DFT results

[DFT-LDA] Zn-substituted perovskite CaTiO3 (1 Zn on Ca sites per 8 formula units), stress-free, space group Pm, pseudocubic axes a ≤ b ≤ c (remark: not checked against measurements; the perovskite cell's tilts and polarity may come from its cation order; includes local shifts around the defects): site-averaged Ti polar displacement δa = 0.037 Å, mean polar off-centring of titanium along the b axis = 0.000 Å, mean Ti polar displacement ⟨uc⟩ = 0.107 Å
[DFT (PBEsol)] Hf-doped Sr5Ti4O13 (Ruddlesden-Popper phase, 1 Ti replaced per 2 formula units), stress-free, space group P1, the ideal Ruddlesden-Popper cell's axes a ≤ b (remark: not checked against measurements; functionals disagree on whether it's polar; includes local shifts around the defects): site-averaged Ti polar displacement δa = 0.013 Å, mean polar off-centring of titanium along the b axis = 0.013 Å, mean Ti polar displacement ⟨uc⟩ = 0.003 Å
[DFT-LDA] rutile TiO2 with 1 Zn substituting for Ti and 1 Zn interstitial per 16 formula units, lowest arrangement found, stress-free, space group Cm, the ideal rutile cell's axes a ≤ b (remark: not checked against measurements; the rutile cell can't hold a distortion that may lower it; undoped rutile TiO2 comes out much too soft; includes local shifts around the defects): site-averaged Ti polar displacement δa = 0.031 Å, mean polar off-centring of titanium along the b axis = 0.011 Å, mean Ti polar displacement ⟨uc⟩ = 0.000 Å, point-charge polarization with formal ionic charges = 2.5 μC/cm²
[DFT (PBEsol)] perovskite CaTiO3 with 1 K for Ca and 1 Ta for Ti in 8 formula units, one quasi-random cell, stress-free, space group P1, pseudocubic axes a ≤ b ≤ c (remark: not checked against measurements; the perovskite cell's tilts and polarity may come from its cation order; includes local shifts around the defects): site-averaged Ti polar displacement δa = 0.020 Å, mean polar off-centring of titanium along the b axis = 0.042 Å, mean Ti polar displacement ⟨uc⟩ = 0.073 Å